crystal; system; theory; remark; result
SiHCl3 adsorbed on bare anatase TiO2(101); coverage 0.86 per nm², intact; r2SCAN+rVV10; at best metastable, as a reacted form is lower in r2SCAN+rVV10; "net atoms-in-molecules (Bader) charge on the adsorbate 0.05 e; change in vacuum level on adsorption -0.32 eV"
atomic H adsorbed on Ru(0001) precovered with 0.6 cymene per nm²; 1.59 nm² cell, cymene: p-cymene; rev-vdW-DF2; -; "net QTAIM charge on the adsorbate -0.26 e; ΔΦ_ads 0.01 eV; largest harmonic frequency of the adsorbed species 1081 cm⁻¹"
thiophene adsorbed on amorphous SiO2 with 4.1 Si-CH3 per nm²; molecular adsorbate, areal density 0.69 nm⁻²; r2SCAN+rVV10; one small patch, and a learned potential made the glass; "net atoms-in-molecules (Bader) charge on the adsorbate 0.03 e; change in vacuum level on adsorption 0.03 eV"
MoO(CH₂CHCH₂) adsorbed on the Mo(110) surface; -; rev-vdW-DF2; -; "net QTAIM charge on the adsorbate -1.45 e; adsorption-induced work function shift Δφ for a surface area of 1.12 nm² per adsorbate -0.61 eV; largest harmonic frequency of the adsorbed species 3054 cm⁻¹"
W(CO)6 adsorbed on fluorinated α-Al2O3(0001), with 15.3 bridging F per nm²; coverage 0.73 per nm², intact; r2SCAN+rVV10; -; "net atoms-in-molecules (Bader) charge on the adsorbate 0.01 e; change in vacuum level on adsorption -0.08 eV"